First-principles data

## Ta<sub>8</sub>Cr (space group I4/mmm, No. 139), (110) face, film thickness 20.6 Å
hybrid DFT (HSE06) results
work function: 4.99 eV

## Zn<sub>2</sub>AlNO<sub>2</sub> (space group Cmc2<sub>1</sub>, No. 36)
DFT-PBEsol results
transverse speed of sound in a polycrystal: 3.509 km/s
elastic Debye temperature: 522.5 K

## Zr<sub>2</sub>TiIn (space group P4/mmm, No. 123), neutral titanium vacancy, 32-atom cell, chemical potentials of the pure elements
DFT-PBEsol results
formation energy: 1.69 eV

## ZrMo2B4 (space group C2/m), Ta substituting for Mo, 1 in 10
rev-vdW-DF2 results
density of states within about 0.4 eV of the Fermi level: 0.352 states/eV per atom

## AuAg<sub>3</sub> (space group C2/m, No. 12), neutral gold vacancy, supercell of 36 atoms
vdW-DF-C09 results
density of states within about 0.4 eV of the Fermi level: 0.266 states/eV per atom

## La<sub>3</sub>NOS<sub>2</sub> (space group C2/m, No. 12), selenium-on-sulfur substitution (6-fold site), 1/8 substitution
hybrid DFT (HSE06) results
calculated widest gap near the Fermi level: 2.884 eV
calculated gap between filled and empty levels: 2.884 eV

## Mg4RhPd2Au (space group R-3m), (11-20) surface, 4.5 Å film
hybrid DFT (HSE06) results
remark: doubtful
density of states within about 0.2 eV of the Fermi level: 0.134 states/eV per atom

## RbAuC<sub>2</sub> (space group P4/mmm, No. 123), (110) face, film thickness 9.5 Å
SCAN results
ionization energy: 4.89 eV

## CsMg<sub>4</sub>As<sub>3</sub> (space group P4/mmm, No. 123), sulfur-on-arsenic substitution (8-fold site), 1/12 substitution
DFT (LDA) results
remark: doubtful
net spin moment of the cell: 0.003 μB
largest spin moment on one atom: 0.000 μB

## MnPt<sub>3</sub>O<sub>8</sub> (space group R-3m, No. 166), freestanding sheet, 2L
GAM results
remark: not the ground state
ionization energy: 7.12 eV

## La<sub>2</sub>Ir<sub>5</sub>Ni<sub>5</sub> (space group Pmmm, No. 47), silver-on-iridium substitution (next to 4 Ir and 4 Ni), dopant: Ag, 10%
hybrid DFT (HSE06) results
density of states within about 0.4 eV of the Fermi level: 0.559 states/eV per atom

## Ta<sub>3</sub>MoGa<sub>2</sub>C<sub>2</sub> (space group P3m1, No. 156), (11-20) face, film thickness 6.2 Å
vdW-DF3-opt1 results
remark: doubtful: it includes the strain energy of another functional's geometry
surface energy: 2.82 J/m²

## LaPdAuSn<sub>2</sub> (space group P2<sub>1</sub>/m, No. 11), (010) face, film thickness 9.2 Å
HISS+SOC results
remark: doubtful: it includes the strain energy of another functional's geometry
surface energy: 1.04 J/m²

## T2-Ta<sub>5</sub>B<sub>2</sub>Si (space group I4/mcm, No. 140), neutral tantalum vacancy (9-fold site), 32-atom cell, chemical potentials of the pure elements
hybrid DFT (HSE06) results
remark: doubtful: it includes the strain energy of another functional's geometry
formation energy: 5.18 eV

## β-BeO, gold-on-beryllium substitution, 1/32 substitution
DD-RSH-CAM results
calculated gap between filled and empty levels: 4.620 eV
net spin moment of the cell: 1 μB
largest spin moment on one atom: 0.547 μB

## Mg<sub>2</sub>AgGa<sub>8</sub> (space group Cmmm, No. 65), aluminum-on-gallium substitution (site 3 of 3), 1/24 substitution
DFT-PBEsol results
substitution energy: 0.08 eV

## rhombohedral BiAlO<sub>3</sub> (space group R3c, No. 161), nickel-on-bismuth substitution, 1/8 substitution
DFT (r2SCAN) results
net spin moment of the cell: 3 μB
largest spin moment on one atom: 1.698 μB

## Mg<sub>6</sub>Pd<sub>2</sub>Zn (space group P-3m1, No. 164)
DFT-PBEsol results
lowest optical phonon at the zone centre (negative if imaginary): 43.56 cm⁻¹

## ordered In<sub>0.5</sub>Ga<sub>0.5</sub>S<sub>0.5</sub>Te<sub>0.5</sub> (space group Pm, No. 6), neutral indium vacancy (next to 1 In and 3 Te), supercell of 32 atoms
PBEsol+D3(BJ) results
remark: doubtful: the moment doesn't fit the electron count, so bands are partly filled on this k-mesh
calculated widest gap near the Fermi level: 0.267 eV
calculated gap between filled and empty levels: 0.000 eV

## RbCl<sub>2</sub> (space group I4/mmm, No. 139), (100) face, film thickness 6.7 Å
HISS results
calculated smallest direct gap: 3.742 eV

## Mg<sub>2</sub>In<sub>7</sub> (space group P-31m, No. 162)
r2SCAN+SOC results
formation energy: -0.05 eV per atom

## MoNi<sub>2</sub>Zn (space group P4/mmm, No. 123), (110) face, film thickness 9.3 Å
hybrid DFT (HSE06) results
remark: doubtful: it includes the strain energy of another functional's geometry
surface energy: 2.31 J/m²

## pyrite-type SiN<sub>2</sub>, ruthenium-on-silicon substitution, dopant: Ru, 25%
DFT-PBEsol results
remark: doubtful
net spin moment of the cell: 0.288 μB
largest spin moment on one atom: 0.179 μB

## TaNi<sub>2</sub>Te<sub>2</sub> (space group Pnma, No. 62)
rVV10 results
formation energy: -0.30 eV per atom

## ordered In<sub>0.375</sub>Al<sub>0.625</sub>P<sub>0.75</sub>Sb<sub>0.25</sub> (space group Cm, No. 8), neutral copper interstitial, supercell of 48 atoms
DFT-PBEsol results
remark: doubtful: a label or description may not fit the structure that was computed
density of states within about 0.4 eV of the Fermi level: 0.084 states/eV per atom

## Pb<sub>2</sub>SnS<sub>3</sub> (space group Imm2, No. 44), (010) face, film thickness 8.8 Å
hybrid DFT (HSE06) results
calculated band gap: 0.81 eV

## Ti<sub>4</sub>MnBi<sub>2</sub> (space group I4/mcm, No. 140), (100) face, film thickness 10.4 Å
PET-OMat-S (machine-learned potential) results
surface energy: 1.12 J/m²

## KGdPdO<sub>3</sub> (space group C2/m, No. 12), neutral palladium self-interstitial, supercell of 36 atoms
DSH results
calculated widest gap near the Fermi level: 2.197 eV
calculated gap between filled and empty levels: 2.197 eV
net spin moment of the cell: 42 μB
largest spin moment on one atom: 6.988 μB

## La<sub>6</sub>GeSe<sub>5</sub> (space group C2/m, No. 12)
hybrid DFT (HSE06) results
remark: doubtful: it includes the strain energy of another functional's geometry
formation energy: -2.06 eV per atom

## CaCu<sub>8</sub>Zn<sub>4</sub> (space group C2/m, No. 12), mercury-on-zinc substitution, 1/8 substitution
MACE-MPA-0 (machine-learned potential) results
substitution energy: 0.74 eV

## B19 MoPt
DFT-PBEsol results
volume: 14.9 Å³ per atom

## Pd<sub>7</sub>Ni<sub>5</sub>, thin film exposing the (100) face, approximately 11 Å thick
DFT (r2SCAN) results
work function: 4.87 eV